Calculated properties

Calculations on NaRh2Si2 in I4/mmm with GGA-PBEsol yield a magnetization M of 0.0 μB per atom. With r²SCAN, we obtain for K2SrIn7 in Cmcm a magnetization M of 0.0 μB per atom. With r²SCAN, we obtain for Ta3VC4 in I4/mmm, no. 139 a magnetization M of 0.0 μB per atom. Calculations on LiCo3S8 in R-3, no. 148 with r²SCAN yield a magnetization M of 0.2 μB per atom. With PBE0, we obtain for Li2BeOF2 in R3m, no. 160 a magnetization M of 0.0 μB per atom. With r2SCAN+rVV10, we obtain for K2SbI6 in P21/c, no. 14 a magnetization M of 0.0 μB per atom. Calculations on Cr4Pt3Ge in I4/mmm, no. 139 with GGA-PBE yield a magnetization M of 0.0 μB per atom. Calculations on Li2TiCl4 in Imma, no. 74 with r²SCAN yield a magnetization M of 0.0 μB per atom. With r2SCAN+D4, we obtain for SiH2F2·H2O in Cc, no. 9 a magnetization M of 0.0 μB per atom. Calculations on Rb2AlHF4 in P4/mmm, no. 123 with r²SCAN yield a magnetization M of 0.0 μB per atom. Calculations on Bi3ThO4F5 in P4, no. 75 with r²SCAN yield a magnetization M of 0.0 μB per atom. With r2SCAN+U, we obtain for BeMnO3 in C2/m, no. 12 a magnetization M of 0.0 μB per atom. With r2SCAN+rVV10, we obtain for Li2PdTe2 in P-3m1, no. 164 a magnetization M of 0.0 μB per atom. With r²SCAN, we obtain for Ho4OsCu3 in Cmmm, no. 65 (remark: 4f moments left out) a magnetization M of 0.0 μB per atom. With r2SCAN+U, we obtain for Sr2VTcO6 in Cmmm, no. 65 a magnetization M of 0.1 μB per atom. With r²SCAN, we obtain for LuAlO3 (LuAP) in R-3c, no. 167 a magnetization M of 0.0 μB per atom. Calculations on Ba2Eu2P2O in I4/mmm with r2SCAN+rVV10 (remark: the magnetic order is undecided) yield a magnetization M of 2.0 μB per atom. With r2SCAN+U, we obtain for Li3Co2Fe2O8 in C2/m a magnetization M of 0.6 μB per atom. Calculations on K2PdCl6 (potassium hexachloropalladate(IV)) in I4/mmm, no. 139 with r²SCAN yield a magnetization M of 0.0 μB per atom. Calculations on Bi(BF4)F2 in P-42m with r²SCAN yield a magnetization M of 0.0 μB per atom. With HSE, we obtain for NaSb in P21/c, no. 14 a magnetization M of 0.0 μB per atom. With r²SCAN, we obtain for V2MoSnH in Ama2, no. 40 a magnetization M of 0.0 μB per atom. Calculations on MnAuGa in P-62m with r²SCAN yield a magnetization M of 1.4 μB per atom. Calculations on USiO4 (uranium(IV) silicate) in I41/amd, no. 141 with r²SCAN yield a magnetization M of 0.0 μB per atom. Calculations on Cs2Au2Hg in I4/mmm, no. 139 with GGA-PBE yield a magnetization M of 0.0 μB per atom. Calculations on CsMnSb2 in I4/mmm with GGA-PBE yield a magnetization M of 0.0 μB per atom. With HSE, we obtain for Cu7B6S6 in R-3, no. 148 a magnetization M of 0.0 μB per atom. With r2SCAN+rVV10, we obtain for Ba(OH)2·H2O in Cm, no. 8 a magnetization M of 0.0 μB per atom. With r²SCAN, we obtain for Ba4ZrTi3O12 in P4mm, no. 99 a magnetization M of 0.0 μB per atom. Calculations on Ti2MoB6 in P6/mmm, no. 191 with r²SCAN yield a magnetization M of 0.0 μB per atom. Calculations on Pb2LuSbO6 in R3, no. 146 with r²SCAN yield a magnetization M of 0.0 μB per atom. With r2SCAN+U, we obtain for CaSnF6 in Fm-3m a magnetization M of 0.0 μB per atom.